DFT results

pristine Mo(110), surface Mo atom (bonded to 10 Mo, and to 2 C of the adsorbate; level with the adsorbate-free surface's top heavy atom; one of 2 alike) beside reacted C2H4 (split into C2H2 (on Mo) and 2 × H (on Mo)), 0.89 nm⁻² coverage | r2SCAN on r2SCAN+rVV10 geometries (remark: other products may be lower) | atoms-in-molecules (AIM) charge on Mo in the ground state 0.33 e | Bader charge of Mo with the core hole (hole charge included) -0.13 e